DFT results

DFT (r2SCAN) gives Sc$_{5}$Sb$_{4}$S (space group I4/mmm) a 3d-projected local density of states at the Fermi level per eV per scandium atom of 0.42, a 5s-projected local density of states at the Fermi level per eV per antimony atom of 0.002, a 5p-projected local density of states at the Fermi level per eV per antimony atom of 0.091 and a 3p-projected local density of states at the Fermi level per eV per sulfur atom of 0.033.

DFT (r2SCAN) predicts that Zr$_{3}$Ni$_{6}$Si$_{5}$ (space group Pmmn) has a 4d-projected local density of states at the Fermi level per eV per zirconium atom of 0.55, a 3d-projected local density of states at the Fermi level per eV per nickel atom of 0.54 and a 3p-projected local density of states at the Fermi level per eV per silicon atom of 0.24.